{"compound": "CH3O* → CH3* + O* on Ir(100)", "method": "harmonic transition-state theory on rev-vdW-DF2", "remark": "this method missed its lab check on barriers", "200 °C forward rate constant, log10(k/s⁻¹)": -3.6, "300 °C forward rate constant, log10(k/s⁻¹)": -0.6, "400 °C forward rate constant, log10(k/s⁻¹)": 1.5, "log10(k_rev/s⁻¹) at 300 °C, per site at unit coverages": -3.1}
{"compound": "silicon-assisted abstraction MoO2Br2* + Si* → MoO2Br* + SiBr* on Mo(321) precovered with 5.4 Si per nm²", "system": "supercell area of 1.11 nm²", "method": "harmonic transition-state theory on rev-vdW-DF2", "remark": "this method missed its lab check on clean surfaces' barriers; it may split as it lands; may be too fast, as any rise to the separated fragments isn't counted", "log10 of the forward rate constant in site⁻¹ s⁻¹ at 200 °C and unit coverages": 5.4, "log10 of the forward rate constant in site⁻¹ s⁻¹ at 300 °C and unit coverages": 6.7, "log10 of the forward rate constant in site⁻¹ s⁻¹ at 400 °C and unit coverages": 7.7}
{"compound": "the reaction Ru(EtCp)(dmpd)* → Ru(CH3C(CH2)CHC(CH2)CH2)(EtCp)* + H* on Ru(10-15) precovered with 1.2 (EtCp) per nm²", "system": "1.69 nm² cell, dmpd: 2,4-dimethylpentadienyl", "method": "harmonic transition-state theory on rev-vdW-DF2", "remark": "this method missed its lab check on clean surfaces' barriers; may be too fast, as any rise to the separated fragments isn't counted", "200 °C forward rate constant, log10(k/s⁻¹)": 7.0, "300 °C forward rate constant, log10(k/s⁻¹)": 8.0, "400 °C forward rate constant, log10(k/s⁻¹)": 8.7, "log10 of the reactive sticking probability at 300 °C, assuming no blocking by the layer": 0.0}
{"compound": "reaction Al(Me-amd)* → Al* + Me-amd* on Al-terminated Ni2Al3(10-11)", "system": "Me-amd: N,N'-dimethylacetamidinate", "method": "harmonic transition-state theory on RPBE//rev-vdW-DF2", "200 °C forward rate constant, log10(k/s⁻¹)": 7.2, "300 °C forward rate constant, log10(k/s⁻¹)": 8.3, "400 °C forward rate constant, log10(k/s⁻¹)": 9.0, "log10(k_rev/s⁻¹) at 300 °C, per site at unit coverages": -2.3}
{"compound": "reaction Rh(MeCp)* → Rh* + (MeCp)* on Rh(211)", "method": "harmonic transition-state theory on RPBE//rev-vdW-DF2", "remark": "an adsorbate's ring lies on the surface, and has nearly left its metal", "200 °C forward rate constant, log10(k/s⁻¹)": 6.0, "300 °C forward rate constant, log10(k/s⁻¹)": 7.2, "400 °C forward rate constant, log10(k/s⁻¹)": 7.9}
{"compound": "surface reaction CHC_ads → C2_ads + H_ads on RuAl(110), Al/Ru termination", "method": "harmonic transition-state theory on r²SCAN+rVV10//rev-vdW-DF2", "remark": "the same calculation in rev-vdW-DF2 missed its lab check on barriers; the slab's lower magnetic state isn't used", "200 °C forward rate constant, log10(k/s⁻¹)": 2.0, "300 °C forward rate constant, log10(k/s⁻¹)": 4.0, "400 °C forward rate constant, log10(k/s⁻¹)": 5.5, "log10(k_rev/s⁻¹) at 300 °C, per site at unit coverages": 4.9}
{"compound": "the reaction AlH(N(CH3)3)* → AlH* + N(CH3)3* on Al-terminated NiAl(100)", "method": "harmonic transition-state theory on rev-vdW-DF2", "remark": "this method missed its lab check on barriers; only an estimate, as no saddle converged", "200 °C forward rate constant, log10(k/s⁻¹)": 4.7, "300 °C forward rate constant, log10(k/s⁻¹)": 6.2, "400 °C forward rate constant, log10(k/s⁻¹)": 7.3, "log10(k_rev/s⁻¹) at 300 °C, per site at unit coverages": 5.6}
{"compound": "H transfer to the surface (SiH2Cl2* → SiHCl2* + H*) on the Si-terminated Mo3Si(110) slab with a preadsorbed O layer of 17.0 atoms nm⁻²", "system": "supercell area of 1.35 nm²", "method": "harmonic transition-state theory on optB88-vdW//rev-vdW-DF2", "remark": "the same calculation in rev-vdW-DF2 missed its lab check on clean surfaces' barriers; the surface itself rearranges; the layer rearranges into a lower form than its reference; it may split as it lands; the layer has a lower arrangement that the search missed; the barrier may be too high, as the path starts above the reactants' lowest state; counts from the reactant's rearranged layer; the top may be too high, as its layer is in a higher form than the reactant's; the search may have missed a lower arrangement of the layer; may include a further rebuilding of the surface", "200 °C forward rate constant, log10(k/s⁻¹)": -56.6, "300 °C forward rate constant, log10(k/s⁻¹)": -44.7, "400 °C forward rate constant, log10(k/s⁻¹)": -36.4}
{"compound": "Si2Cl6* splitting into 2 SiCl3* on Si-terminated NbSi2(10-12) precovered with 5.2 Br per nm²", "system": "supercell area of 1.53 nm²", "method": "harmonic transition-state theory on r²SCAN+rVV10//rev-vdW-DF2", "remark": "the same calculation in rev-vdW-DF2 missed its lab check on clean surfaces' barriers; the surface itself rearranges; the barrier may be too low, as DFT didn't follow the whole path; may be too fast, as any rise to the separated fragments isn't counted", "200 °C forward rate constant, log10(k/s⁻¹)": -4.3, "300 °C forward rate constant, log10(k/s⁻¹)": -1.4, "400 °C forward rate constant, log10(k/s⁻¹)": 0.7}
{"compound": "surface reaction HfHNF_ads → HfHN_ads + F_ads on HfN(100), Hf/N termination", "method": "harmonic transition-state theory on RPBE//rev-vdW-DF2", "200 °C forward rate constant, log10(k/s⁻¹)": 0.6, "300 °C forward rate constant, log10(k/s⁻¹)": 2.7, "400 °C forward rate constant, log10(k/s⁻¹)": 4.3, "log10(k_rev/s⁻¹) at 300 °C, per site at unit coverages": 4.9}
{"compound": "surface reaction SiClF3_ads → SiClF2_ads + F_ads on CoSi2(110), Co/Si termination", "method": "harmonic transition-state theory on optB88-vdW//rev-vdW-DF2", "remark": "the same calculation in rev-vdW-DF2 missed its lab check on barriers; DFT didn't follow the whole path", "200 °C forward rate constant, log10(k/s⁻¹)": 2.3, "300 °C forward rate constant, log10(k/s⁻¹)": 3.9, "400 °C forward rate constant, log10(k/s⁻¹)": 5.1, "log10(k_rev/s⁻¹) at 300 °C, per site at unit coverages": 0.4, "common logarithm of the reaction probability per molecule striking the surface from the gas at 300 °C": -8.8}
{"compound": "SiI-elimination step cyclo[CH(SiI)CHCHCHCH]* → (Cp)* + SiI* on a Ni/Si-terminated NiSi(010) slab (cell axes ordered b < a < c)", "method": "harmonic transition-state theory on rev-vdW-DF2", "remark": "this method missed its lab check on barriers", "200 °C forward rate constant, log10(k/s⁻¹)": 6.9, "300 °C forward rate constant, log10(k/s⁻¹)": 8.1, "400 °C forward rate constant, log10(k/s⁻¹)": 9.0, "log10(k_rev/s⁻¹) at 300 °C, per site at unit coverages": 5.7}